crystal  symmetry  method  calculated energy gap [eV]  measured
beryllium oxide  F-43m, No. 216  HSE06@PBE  8.74  BeO (P63mc): band gap = 10.4 eV
antifluorite rubidium selenide  Fm-3m, No. 225  DFT-PBEsol  1.81  -